Calculated properties

At the r²SCAN level, ScTaO4 in P21/c shows a calculated smallest direct gap of 3.114 eV.
According to rev-vdW-DF2, MgLuNO in Pmma has a calculated smallest direct gap of 1.265 eV.
At the PBEsol level, SmNi2P2 in #69 (biaxially strained by +2% in the (001) plane) shows a longest distance from Ni to its first shell of neighbours of 2.276 Å and a strain normal to the (001) plane of -1.653 %.
At the LDA level, titanium tantalum antimonide (Ti$_{2}$TaSb) in P4/mmm shows a volume of 17 Å³ per atom.